DFT results

At the r2SCAN level, InAlPSb (space group R3m) shows a cell volume per atom of 27.5 A^3/atom.
According to PBEsol, Ag4Al3GaO8 (space group R-3m) has a polycrystalline shear modulus in the Voigt-Reuss-Hill approximation of 59.93 GPa, a VRH Young's modulus of 160.7 GPa, a c11 of 287.6 GPa, a c12 of 89.12 GPa, a c13 of 77.05 GPa and a c33 of 482.0 GPa.
According to PBEsol, ordered Ge0.5Si0.5O2(100) surface (space group Pmn21, #31) (8.3 Å thick) has a valence band maximum below the vacuum level of 6.89 eV.
According to PBE+D3(BJ), B1 ZnO(001) surface (12.8 Å thick) has a calculated direct band gap of 2.268 eV. Experiment gives bulk ZnO (P63mc) a band gap of 3.4 eV (298 K).
At the PW91 level, L10 FeNi(110) surface (space group P4/mmm, #123) (8.7 Å thick) shows a net spin moment of 1.68 Bohr magnetons per atom.
According to PET-OMat-S (machine-learned potential), the neutral V_Ge defect (site 1 of 2) in SnGeSiN4 (space group Pm, #6) (pure-element reservoirs, 28-atom supercell) has a defect formation energy of 8.45 eV.
According to PBE, ordered NbW0.5Mo1.5(010) surface (space group Cmm2, #35) (4.5 Å thick) has an electron work function of 4.46 eV.
According to LDA, MgCdZn2S4 (space group Cm, #8) has a calculated band gap Eg of 1.74 eV.